Within SCAN, Nb2ZnSe6 (space group #136) is found to have a density of states within about 0.4 eV of the Fermi level of 0.424 states/eV per atom.
FeB-type titanium monosilicide was studied in GGA-PBE, where its density of states within about 0.4 eV of the Fermi level equals 0.401 states/eV per atom.
AgAu7Ni5Sb3 (space group #38) was studied in GGA-PBEsol, where its density of states within about 0.4 eV of the Fermi level equals 0.649 states/eV per atom.
hexagonal cupric selenide ((0001) biaxial strain, ε = +3%) was studied in r²SCAN, where its density of states within about 0.4 eV of the Fermi level equals 0.399 states/eV per atom, its energy relative to the unstrained cell equals 20.64 meV/atom and its mean in-plane stress, positive in tension equals 4.916 GPa.
Within GGA-PBEsol, WHf3Si8 (space group #38) (using the Ti3WSi8 cell parameters) is found to have a density of states within about 0.4 eV of the Fermi level of 0.355 states/eV per atom.
cubic VSrO3 (space group #221) ((110)-layered antiferromagnetic order) was studied in GGA-PBEsol, where its density of states within about 0.4 eV of the Fermi level equals 0.328 states/eV per atom and its energy relative to the ferromagnetic start equals -12.43 meV per V atom.
Within AM05, Li13Sn5 (space group P-3m1) (at 3 GPa) is found to have a density of states within about 0.4 eV of the Fermi level of 0.178 states/eV per atom.
Within GGA-PBEsol, Ni2Co2Ti3Si5 (space group #25) ((001) biaxial strain, ε = +3%) is found to have a density of states within about 0.4 eV of the Fermi level of 0.469 states/eV per atom.
C13Si3 (space group #156) was studied in GGA-PBE, where its density of states within about 0.4 eV of the Fermi level equals 0.077 states/eV per atom.
W2VTaS8 (space group #25) (using the TaNbW2S8 cell parameters) was studied in LDA, where its density of states within about 0.4 eV of the Fermi level equals 0.369 states/eV per atom, its spin polarisation near the Fermi level equals -2.53 % and its largest spin moment on one atom equals 0.180 μB.
Within GGA-PBEsol, Ni2CoGeSi2 (space group #25) (P = 4 GPa) is found to have a density of states within about 0.4 eV of the Fermi level of 0.341 states/eV per atom.
In5Ag7 (space group #44) (uniaxial strain ε = +1.6% along [100]) was studied in revTPSS, where its density of states within about 0.4 eV of the Fermi level equals 0.257 states/eV per atom.